Simulation summary

Calculations on P on N's site next to a vacancy of N in wurtzite GaN (P63mc) with HSE06 yield a metastable triple donor level (3+/2+) above E_v of 0.47 eV, a metastable triple donor level (3+/2+) below E_c of 2.73 eV, a metastable double donor level (2+/+) above E_v of 0.38 eV and a metastable double donor level (2+/+) below E_c of 2.82 eV.